ZrSnS4 (P2/m), sheet, 3-layer stack
functional: HSE06
VBM depth below vacuum: 7.2 eV